Formula & Symmetry & Case & Theory & Remark & Result \\
\hline
(111)-oriented LaInSe$_{2}$ surface & Amm2, #38 & - & r2SCAN+rVV10 & may be polar & surface formation energy 0.69 J/m^2 \\
thallium gallium telluride (TlGaTe$_{2}$) & I4/mcm, #140 & - & an independent-particle absorption spectrum (r2SCAN+rVV10, shifted to HSE06's gap) & - & Δn(ω→0) in the IPA 0.149; spread of the absorption onset energy E$_{onset}$ between polarisations 0.39 eV; long-wavelength refractive index (IPA) 3.42; IPA optical dielectric constant 11.72; theoretical maximum solar cell efficiency for a film 50 nm thick 10.5 %; theoretical absorption onset offset E$_{onset}$ − E$_{g}$ 0.46 eV \\
V$_{4}$O$_{9}$ & Pnma, #62 & - & r2SCAN & - & shear modulus G 48 GPa; Young's modulus of elasticity 127 GPa \\
UNi$_{2}$Si$_{2}$ & I4/mmm, #139 & - & r2SCAN & - & maximum local moment m$_{max}$ 2.13 μ_B; net magnetization 0.00 T; spin polarization ratio at the Fermi energy (absolute value) 0.00 %; magnetic energy difference ΔE = E$_{other}$ − E$_{FM}$ (lowest-energy other order) -102 meV per magnetic atom \\
La$_{3}$SnO & Pm$\bar{3}$m, #221 & - & the bands' velocities (r2SCAN, with PBEsol's spin-orbit correction) & - & r²SCAN intraband plasma frequency with spin-orbit coupling correction, if any 4.67 eV \\
ScW2C3 & P-6m2 & - & linear response in r2SCAN & - & electron-phonon coupling constant λ (r2SCAN) 0.69 \\
LiTiOF$_{3}$ & Pc, #7 & gap: HSE06, wavelength: 546, thickness: 500 & r2SCAN & - & theoretical Kane energy at the minimum direct band gap 1.04 eV \\
(11$\bar{2}$0)-oriented CaZrSiF$_{2}$ surface & P3m1, #156 & - & r2SCAN & - & surface formation energy 0.74 J/m^2 \\
MgPtTeO$_{6}$ & P$\bar{3}$1c, #163 & - & HSE06 & - & theoretical direct band gap 4.18 eV; ρ$_{calc}$ 7.23 g/cm3; energy relative to competing phases -21 meV/atom \\
HgSiN & P$\bar{3}$m1, #164 & - & r2SCAN+rVV10 & - & transport spin polarisation P$_{t}$ (negative for minority spin) 0.00 %; rms electron velocity at the Fermi level 8.73 10⁵ m/s; smallest unscreened plasma frequency for any polarisation direction 1.01 eV; ρ$_{0λ}$ 23.7 10⁻¹⁶ Ω m²; ρλ along the best axis 16.4 10⁻¹⁶ Ω m²; highest ρλ among the transport axes 217.6 10⁻¹⁶ Ω m² \\
aluminum trichloride (AlCl3) & Fddd, #70 & (001) surface plane & r2SCAN & - & surface formation energy 0.12 J/m^2 \\
CaBeSiO$_{4}$ & Cc, #9 & - & r2SCAN & - & shear modulus G 71 GPa; Young's modulus of elasticity 174 GPa \\
(010)-oriented BiAsO$_{2}$S surface & P2$_{1}$/c, #14 & - & r2SCAN+D4 & - & surface formation energy 0.31 J/m^2 \\
Ti2Nb & P6/mmm & (11-20) surface & r2SCAN & - & work function Φ 4.53 eV \\
Zr$_{4}$O$_{5}$N & P$\bar{4}$2m, #111 & - & r2SCAN & - & bulk elastic modulus 248 GPa \\
Hg2As3P & Pm & - & r2SCAN & - & total magnetic moment per atom 0.00 Bohr magnetons per atom \\
(Se$_{4}$S$_{2}$)(Se$_{6}$)$_{2}$ & P$\bar{1}$, #2 & - & strained cells' stresses (r2SCAN) & - & AMSET input longitudinal modulus 16 GPa \\
C15 LaMg$_{2}$ & - & - & r2SCAN & - & enthalpy of formation -0.15 eV/atom \\
(100)-oriented HgCd$_{2}$Te$_{2}$Se surface & Cmc2$_{1}$, #36 & - & r2SCAN+rVV10 & - & surface formation energy 0.31 J/m^2 \\
Ti2SnC MAX phase & P63/mmc & (10-12) surface & PBEsol & - & work function Φ 3.45 eV \\
AgAuIn2Te2Se2 & C2 & - & r2SCAN+rVV10 & - & total magnetic moment per atom 0.00 Bohr magnetons per atom \\
(11$\bar{2}$4)-oriented YZnSi surface & P6$_{3}$/mmc, #194 & - & r2SCAN & - & surface formation energy 1.39 J/m^2 \\
CuSeCl5 & C2 & temperature: 300, bands: hse06, carriers: electrons, doping: 19 & strained cells' levels (r2SCAN, without spin-orbit coupling) & - & conduction-band deformation potential 1.9 eV \\
Ra$_{2}$SiO$_{4}$ & P$\bar{3}$m1, #164 & - & DD-RSH-CAM with spin-orbit coupling & - & theoretical E$_{gap}$ 6.42 eV \\